Compound  System  Method  Remark  d_min(Ti_surf) [Å]  Total Hirshfeld spin moment of the cluster [Bohr magnetons]  Cluster–support adhesion energy, E_adh (gas-phase cluster fixed in the adsorbed geometry as reference, positive for binding) [eV]
Pt_3 on F-terminated TiN(111), F filling every site of the next N layer  lowest form found, including any reaction with the surface  r²SCAN+rVV10  it reacts with the surface, and a lower structure may well be missing; an idealized termination  2.48  0.0  8.89